Calculated properties

According to DFT (PBEsol), GeO2 (C2/m) (+0.5% uniaxial strain along [001]) has a theoretical band gap of 3.52 eV. Experimentally, unstrained GeO2 (rutile, P42/mnm) has a band gap of 4.68 eV.

According to DFT (PBEsol), ordered PbZn$_{1.5}$Hg$_{0.5}$Te$_{3}$ (#12) has a density of states within about 0.4 eV of the Fermi level of 0.315 states/eV per atom.

At the r2SCAN meta-GGA level, C$_{3}$MoTaTi$_{2}$ (#1) shows a density of 8.239 g/cm³ and a mean distance to the nearest neighbour of 2.109 Å.

At the r2SCAN meta-GGA level, Au$_{6}$PbSr$_{2}$ (#225) shows a density of states within about 0.2 eV of the Fermi level of 0.301 states/eV per atom.

At the r2SCAN meta-GGA level, KN$_{2}$Nb (#227) (remark: doubtful) shows a hole mass (harmonic mean over directions) of 0.524 m_e.

At the MACE-MPA-0 (machine-learned potential) level, Au$_{3}$CrPt$_{4}$ (#139) shows a volume of 16.3 Å³ per atom.

At the r²SCAN0 level, ordered Mg$_{0.5}$Zn$_{0.5}$Se$_{0.5}$Te$_{0.5}$ (#9) shows a theoretical smallest direct gap of 3.752 eV.

At the N12 level, In$_{3}$NaP$_{2}$Te$_{2}$ (#115) (on the lattice of AgIn3P2Te2) shows an elastic constant C11 of 87.86 GPa, an elastic constant C12 of 26.91 GPa, an elastic constant C13 of 45.43 GPa, an elastic constant C33 of 67.39 GPa and an elastic constant C44 of -9.99 GPa.

According to v2-sregTM, B2 NiMn (Pm-3m) (-1% uniaxial strain along [001]) has a theoretical band gap of 0.00 eV. In experiments on unstrained NiMn (L1_0, P4/mmm), the band gap is 0 eV (a metal, no gap).

At the DFT (PBEsol) level, FeHfIr$_{6}$ (#225) (remark: not the ground state) shows a volume of 14.3 Å³ per atom.

According to PBEsol+DMFT, VS3 (Cmcm) (at 1 GPa) has a largest lasting moment of a d shell in the paramagnet of 0.050 μB, a largest instantaneous moment of a d shell of 1.742 μB and a mass enhancement of the quasiparticles of 1.065.

At the DFT (PBEsol) level, Co$_{2}$Ni$_{3}$Pd$_{2}$ (#8) shows a density of states within about 0.2 eV of the Fermi level of 1.130 states/eV per atom, a spin polarisation near the Fermi level of -75.73 % and a largest spin moment on one atom of 1.887 μB.

At the DFT (PBEsol) level, AuAlTiSe4 (I-4) (on the lattice of AgAlTiSe4) shows an electron effective mass of 0.58 electron masses.

At the PET-OMat-S (machine-learned potential) level, CaNiSi$_{2}$ (#65) shows a lowest optical phonon at the zone centre (negative if imaginary) of -77.81 cm⁻¹.

At the rSCAN level, NbIr3 (P63/mmc) shows a density of states within about 0.2 eV of the Fermi level of 0.362 states/eV per atom.

According to DFT-LDA, CeIrSn$_{3}$ (#107) (remark: doubtful: it includes the strain energy of another functional's geometry) has a formation energy of -0.44 eV per atom.